Simulation summary

With r2SCAN+rVV10, we obtain for C19H14NP (P-1) a bandgap pressure coefficient α_P of -95.9 meV/GPa, a theoretical band-gap deformation potential dE_g/d ln V of 1.03 eV, a theoretical slope of the minimum direct gap vs. ln(V/V_0) of 1.09 eV and a bulk modulus (K) of 10.7 GPa.
With hybrid DFT (HSE06), we obtain for DyYCu2O2Se2 (P4mm) (remark: 4f levels left out) a theoretical E_g^dir of 2.42 eV.
With DFT (r2SCAN), we obtain for La2CoSn2 (C2/m) a 44 component of the elastic stiffness tensor in Voigt notation of 49.2 GPa, a 55 component of the elastic stiffness tensor in Voigt notation of 21.5 GPa, a 66 component of the elastic stiffness tensor in Voigt notation of 38.5 GPa, a 15 component of the elastic stiffness tensor in Voigt notation of -10.5 GPa, a 25 component of the elastic stiffness tensor in Voigt notation of -6.8 GPa and a 35 component of the elastic stiffness tensor in Voigt notation of -22.5 GPa.
With DFT (r2SCAN), we obtain for ScIn2 (Cmmm) a spectral width of the indefinite-permittivity range of 0.00 eV and an interband ε_2 averaged over 800–2500 nm of 41.